Simulation summary

formula  symmetry  case  functional  median ħω of optical transitions [eV]
YSeS  Pmmn  2 + 2 superlattice  hybrid DFT (HSE06)  6.274